DFT (PBEsol) gives Bi_6/H:Si(100)-(2×1), each dimer atom singly H-capped (lowest-energy structure found, unreacted with the surface) (remark: the same calculation in r2SCAN+rVV10 missed its lab check; a cluster changed between flat and heaped in this method; the flat form isn't level) an E$_b$/n relative to isolated gas-phase atoms (positive = bound) of 2.47 eV and an E$_{frag}$ (4 + 2 atoms, fragments adsorbed) of 1.68 eV.
rev-vdW-DF2 predicts that the reaction TaF5(g) + 5/2 [AlH(CH3)2]2(g) → Ta(s) + 1/2 Al(CH3)3(g) + 4 Al(CH3)2F(g) + 1/2 Al(CH3)F2(g) + 5/2 H2(g) (remark: this method missed its lab check, putting depositions too far uphill) has a reaction energy without zero-point or thermal corrections of -0.17 eV, a reaction free energy ΔG(T = 200 °C, p$_i$ = 1 bar for each gas) of -3.27 eV, a reaction free energy ΔG(T = 300 °C, p$_i$ = 1 bar for each gas) of -3.88 eV and a reaction free energy ΔG(T = 400 °C, p$_i$ = 1 bar for each gas) of -4.49 eV.
HSE06 on r2SCAN geometries predicts that the coherent (111) twin boundary in C (Fd-3m, No. 227) (n = 10×10²⁰ cm⁻³) (remark: not checked against measurements; the cell has little or no gap) has a fault energy per unit area of 168 mJ/m².
RPBE//r2SCAN+rVV10 gives the reaction N-H* + HfCl4 → N-HfCl3* + HCl (first ligand exchange) on α-cristobalite SiO$_2$(101) slab bearing 4.9 NH$_2$ groups per square nanometer of surface (surface supercell of 1.63 nm²) (remark: r2SCAN+rVV10 missed its lab check on barriers; the surface is metastable, as it has a lower form) an E$_a$ from the adsorbed state of 1.13 eV, a ΔE‡ measured from the infinitely separated reactants of 1.08 eV, a reverse barrier from the adsorbed products of 0.17 eV and an overall activation energy, largest rise from any state to a later one, with desorption included of 1.13 eV.
DFT (r2SCAN) predicts that a Si dopant on an Al site in NiAl (Pm-3m, No. 221) (remark: not checked against measurements) has a heat of solution of silicon (references: bulk Si and bulk Al) of 0.38 eV.
transition-state theory on rev-vdW-DF2//r2SCAN+rVV10 gives the reaction SiH2Cl2(g) → SiHCl2* + H* (dissociative adsorption) at the two atoms of one dimer (bare Ge and bare Ge) on clean Si(001)-2×1 with its top two layers of Ge (surface supercell of 2.36 nm²) (remark: r2SCAN+rVV10 missed its lab check on barriers) a log10 of the number of barrier crossings per second per free site from the gas at 1 Torr, 400 °C of -1.5, a log10 of the number of barrier crossings per second per free site from the gas at 1 Torr, 600 °C of -0.8, a log10 of the number of barrier crossings per second per free site from the gas at 1 Torr, 800 °C of -0.4, a log10 of the number of barrier crossings per second per free site from the gas at 1 Torr, 1000 °C of 0.0, a base-10 logarithm of the rate constant (s⁻¹) at 400 °C, with the adsorbed state as the initial state of 6.6 and a base-10 logarithm of the rate constant (s⁻¹) at 600 °C, with the adsorbed state as the initial state of 7.7.
RPBE ΔSCF on r2SCAN+rVV10 geometries gives a C atom (bonded to 3 H and N; one of 6 alike) of intact adsorbed HfCp(NMe2)3 on clean Cu(111) surface (at a coverage of 0.67/nm²) (remark: its lab check passed, but had no case like this) a BE(C 1s) relative to the Fermi edge with single-line experimental calibration of 285.59 eV.
HSE06 on r2SCAN geometries gives a Ga atom (bonded to 5 O; 3.50 Å from the defect) at an O vacancy (charge +2; the missing O was bonded to 3 Ga; nearest metals Ga at 2.3 Å, Ga at 2.4 Å, Ga at 2.7 Å, Ga at 3.0 Å and Ga at 3.3 Å) in Ga$_2$O$_3$ in the amorphous phase (remark: such values missed their lab check; a learned potential made the glass) a ⁷¹Ga quadrupole coupling constant (C_Q) of -17.4 MHz.